{"compound": "Mg5Al16O3", "space_group": "I4/mmm", "method": "r²SCAN", "net magnetic moment [μB/atom]": 0.00}
{"compound": "Al38CdTiSb40", "space_group": "#160", "method": "r²SCAN+rVV10", "remark": "the magnetic order is undecided", "net magnetic moment [μB/atom]": 0.01}